a short-circuited VN(111)/AlN(0001)/VN(111) capacitor with a wurtzite film and V-terminated electrodes (8 cation planes thick, rock-salt VN strained to fit the film, abrupt single-domain model, at the interface that the polarization points away from) was studied in r²SCAN+rVV10 (remark: not checked against measurements; the electrode is strained by up to 5.6%; an electrode reconstructed), where its height of the first electrode layer above the film's outermost cations equals 2.48 Å, its intralayer buckling of the electrode's 1st layer equals 0.22 Å, its Q_Bader/A of the electrode's nearer half equals 5.57 e/nm², its average Bader charge of the film's outermost N atoms equals -2.26 e and its maximum protrusion of film nitrogen beyond the film's outermost cations equals 0.77 Å. Within PBE0-D3(BJ)/SMD//B3LYP-D4 with no outer waters, the aqueous conversion of [Cu(SO3)(H2O)3] (square pyramidal, doublet, ligand bound by 2 O) to [Cu(SO3)(H2O)4] (trigonal bipyramidal, doublet, ligand bound by 1 S) (balanced by liquid water; ligand, in any protonation state: sulfite) (remark: not checked against measurements) is found to have a standard ΔG at 25 °C of 6.6 kJ mol⁻¹. Within r²SCAN, an In atom (bonded to 4 O; to 5 O without the defect; 2.05 Å from the defect) at an O vacancy (charge 0; the missing O was bonded to 3 In; nearest metals In at 1.7 Å, In at 2.1 Å, In at 2.1 Å, In at 3.1 Å and In at 3.6 Å) in amorphous In-Ga-Zn oxide (In:Ga:Zn = 10:1:1) (remark: such values missed their lab check, which had only other elements; a learned potential made the glass) is found to have a quadrupole coupling constant C_Q of ¹¹⁵In of 237 MHz and a quadrupolar asymmetry of 0.82. Within r²SCAN molecular dynamics, the recoil ejection of SiCl from the surface of initially bare Si(100), with buckled dimers (p(2×2)), then modified (added Cl: 1.7 per nm²) (kick along the outward normal to the group SiCl as a whole, which has 3 Si-Si bonds to the surface and whose Si lies 1.93 Å below the highest atom, 1.18 nm² cell at 0 K, one trajectory after a recoil of 9.227 eV) is found to have an increase in potential energy at t = 9.84 fs of 0.92 eV, an increase in potential energy at t = 20.49 fs of 2.71 eV, an increase in potential energy at t = 34.32 fs of 4.55 eV, an increase in potential energy at t = 50.8 fs of 5.56 eV, an increase in potential energy at t = 68.78 fs of 6.22 eV and an increase in potential energy at t = 90.39 fs of 6.38 eV. Within ωB97X-D3(BJ), gaseous CBr2I2⁻ (doublet, anion of: dibromodiiodomethane) is found to have a θ_I-C-I of 109 deg. The point defect Sc_Hf in monoclinic HfO2 (spin magnetic moments of 2 and 1 μB in charge states +1 and 0, respectively) was studied in HISS (remark: the same atoms are lower as another defect; the host also self-traps holes; from an extrapolated curve; such barriers missed their lab check, and real ones can be far lower), where its height of the crossing point above the initial-state minimum in the configuration coordinate diagram, hole capture at q = 0 equals 0.07 eV and its Marcus barrier for hole capture in charge state 0 equals 0.07 eV. D022 VNi3 (geometry optimized at the r²SCAN level) was studied in r²SCAN + Boltzmann transport with a constant mean free path (remark: this method missed its lab check), where its 295 K Hall concentration (unsigned, from the mean Hall coefficient) equals 11.5 ×10²² cm⁻³ and its 295 K Hall mobility per nm of MFP equals 0.452 cm²/(V s). the gas-phase dissociative electron attachment e⁻ + Ir(Me-amd)(CO)2 → Ir(CO)2 + Me-amd⁻ (Me-amd: N,N'-dimethylacetamidinato) was studied in PBE0-D3(BJ)//ωB97X-D3(BJ) (remark: not checked against measurements), where its thermodynamic energy threshold E_thr at 0 K equals 2.76 eV.